DFT results

Crystal  Space group  Case  Method  Result
Rh2O3  Immm  (011) surface  r2SCAN  work function 6.10 eV
rhenium manganese germanide (ReMnGe₂)  Pmc2₁, orthorhombic  -  r2SCAN  net magnetic moment 0.00 μB per atom